Computed values

Within r2SCAN+U+rVV10, orthorhombic potassium manganese bromide (KMnBr$_3$) (space group Pnma) is found to have a mean atomic volume of 28.0 Å³/atom.
Cu3B7O13Br (space group F-43c) was studied in r2SCAN and HSE06 (remark: signs depend on the cell's orientation), where its piezoelectric constant d14 equals 5.4 pC/N.
monoclinic Cu$_2$Si$_2$AsP$_3$ (space group C2) (at 600 K) was studied in DFT-r2SCAN, where its median MFP of heat-carrying phonons equals 45 nm, its median phonon group velocity (heat-carrying modes) equals 3.0 km s⁻¹ and its median τ of heat-carrying phonons equals 14 ps.
Mg31NiO32 (space group Pm-3m) was studied in DFT-HSE06, where its high-frequency relative permittivity equals 3.03, its refractive index equals 1.74, its birefringence Δn equals 0.000, its reflectivity below the band gap equals 0.073 and its high-frequency polarizability α$_∞$ equals 57.2 Å³ per formula unit.